Simulation summary

1. potassium peroxide (KO) in Cmce, (1 1 0) slab, 4.8 Å thick layer: PBEsol+D3(BJ) (remark: doubtful: it includes the strain energy of another functional's geometry) surface energy σ 0.52 J/m2
2. GeSi5C2 in P3m1, (11-20) surface, 8.4 Å film: HSE06 computed minimum direct band gap 0.732 eV
3. CrMg$_{3}$N$_{4}$ in C2/m: PBEsol mean atomic volume 11.5 Å3/atom
4. Al$_{6}$NiTi$_{3}$ in Amm2: MACE-MPA-0 (machine-learned potential) mean atomic volume 15.3 Å3/atom
5. Ca4Pd2CuAgP4 in Imm2: PET-OMat-S (machine-learned potential) mean atomic volume 20.1 Å3/atom
6. HfO$_{10}$VW$_{2}$ in Cm: HSE06 largest local magnetic moment (spin contribution) 0.956 μB
7. Ge$_{2}$Mg$_{6}$Sr in P4/mmm, bismuth substitutional on germanium, on 1 of 8 sublattice sites: BEEF-vdW energy of substitution 0.30 eV
8. Ca$_{4}$Po$_{3}$Te in Pm$\bar{3}$m: r2SCAN directionally averaged hole effective mass (harmonic mean) 0.284 mₑ, Voigt–Reuss–Hill shear modulus 23.78 GPa, VRH Young's modulus 58.57 GPa, mixing enthalpy with respect to Fm$\bar{3}$m CaPo and Fm$\bar{3}$m CaTe 3.717 meV per atom, VRH Poisson's ratio 0.232, speed of sound (longitudinal, polycrystalline) 3.512 km s⁻¹
9. MgPt$_{2}$SrZn in I$\bar{4}$m2: r2SCAN ΔE$_{f}$ -0.81 eV per atom
10. C$_{2}$CrSc$_{2}$ in C2/m, cobalt substitutional on chromium, on 1 of 6 sublattice sites: HSE06 (remark: doubtful: it includes the strain energy of another functional's geometry) energy of substitution -0.28 eV
11. As$_{2}$AuLaZn(11$\bar{2}$0) surface in P3m1, 4.3 Å thick layer: HSE06 computed bandgap energy 1.61 eV
12. D0c AlPt$_{3}$: r²SCAN+rVV10 density of states within about 0.4 eV of the Fermi energy 0.471 states/eV per atom
13. Al$_{3}$MoRu$_{4}$ in I4/mmm, neutral molybdenum monovacancy, relative to the pure elements, supercell of 32 atoms: r2SCAN (remark: doubtful) formation energy E$_{f}$ 4.07 eV
14. Cu$_{2}$Pd$_{3}$V, thin film exposing the (101) face, ~13 Å thick ({301} of the parent tetragonal lattice), outermost Cu replaced by Au: PBEsol density of states within about 0.2 eV of the Fermi energy 0.761 states/eV per atom
15. Al$_{4}$CaNi$_{2}$Sc(0 1 0) surface in Amm2, 4.0 Å thick layer: PBEsol surface energy σ 1.59 J/m2
16. AlGaNP in P$\bar{4}$m2, carbon substitutional on nitrogen, on 1 of 8 sublattice sites: r²SCAN+rVV10 density of states within about 0.4 eV of the Fermi energy 0.178 states/eV per atom
17. CoMnRuSn in F$\bar{4}$3m: PBEsol ΔE$_{f}$ -0.04 eV per atom
18. Ge$_{2}$HfO$_{8}$Sn in C2/m, neutral oxygen monovacancy (next to 2 Ge and 1 Sn), relative to the pure elements, supercell of 36 atoms: r2SCAN formation energy E$_{f}$ 4.17 eV
19. Cu$_{2}$I$_{3}$Rb(1 0 0) surface in Pnma, 13.9 Å thick layer: PBEsol VBM depth below vacuum 4.46 eV
20. Mn$_{3}$Ni$_{5}$Pt$_{2}$ in Pmmm: MACE-MPA-0 (machine-learned potential) (remark: doubtful: it relaxed to a cell whose proportions differ from the given one's by over 8%; without LO-TO splitting) ω$_{max}$(Γ) 251 cm-1
21. GeTaW in P31m: r2SCAN cell length a 7.051 angstrom, lattice parameter c 3.328 angstrom
22. IrTi$_{3}$Zr$_{2}$ in R$\bar{3}$m, vanadium substitutional on titanium, on 1 of 12 sublattice sites: HSE06 energy of substitution 0.13 eV
23. ordered Ge$_{0.6}$Si$_{0.4}$ in Imm2, phosphorus substitutional on silicon (site 2 of 4), on 1 of 20 sublattice sites: PBEsol energy of substitution 0.48 eV
24. In$_{3}$P$_{2}$Sb in Cm, tin substitutional on indium (site 1 of 6), on 1 of 18 sublattice sites: r²SCAN+SOC (remark: doubtful: it includes the strain energy of another functional's geometry) energy of substitution 1.08 eV
25. Cu$_{3}$Mg$_{4}$Rh in P4/mmm, neutral copper monovacancy (site 1 of 3), relative to the pure elements, supercell of 32 atoms: MACE-MPA-0 (machine-learned potential) formation energy E$_{f}$ 0.50 eV
26. CuTe$_{2}$Ti$_{6}$ in P$\bar{6}$2m: PBEsol+DMFT long-time d-shell moment in the paramagnet (maximum over sites) 0.176 μB, maximum short-time (τ = 0) d-shell moment 1.685 μB, ratio of the quasiparticle effective mass to the band mass 1.243
27. C$_{3}$Mo$_{4}$N$_{5}$Ti$_{4}$ in P3m1: r²SCAN+rVV10 density of states within about 0.4 eV of the Fermi energy 0.491 states/eV per atom
28. gadolinium pyrosilicate (Gd$_{2}$Si$_{2}$O$_{7}$) in C2/m, neutral oxygen monovacancy (site 1 of 3), 33 atoms per supercell: r2SCAN total magnetization of the cell 42 μB, largest local magnetic moment (spin contribution) 6.751 μB
29. Ta2NbWS8 in Pmm2, As substituting for S (site 4 of 4), 1 in 32: rVV10 density of states within about 0.4 eV of the Fermi energy 0.593 states/eV per atom
30. U2Ir2Sn in P4/mbm: PBEsol+SOC (remark: doubtful) density of states within about 0.4 eV of the Fermi energy 1.831 states/eV per atom, largest local magnetic moment (spin contribution) 0.636 μB, maximum absolute site-resolved orbital moment m$_{orb}$ 1.060 μB
31. La$_{2}$STe$_{2}$ in Cmc2$_{1}$, antimony substitutional on tellurium (10-fold site), on 1 of 12 sublattice sites: r²SCAN+D3(BJ)-ATM (remark: doubtful: it includes the strain energy of another functional's geometry) energy of substitution 2.08 eV
32. Ag$_{3}$Au$_{2}$Zn$_{6}$, thin film exposing the (001) face, slab thickness of about 10 Å, indexed in the ordered cell, Au atoms nearest the surface replaced with Cu: HISS computed bandgap energy 0.00 eV